{"formula": "tetragonal ZrTiO4", "sg": "I-4m2", "case": "-3% biaxial strain in the (001) plane", "xc": "MACE-MPA-0+D3(BJ) (machine-learned potential)", "V/N [Å^3/atom]": 13}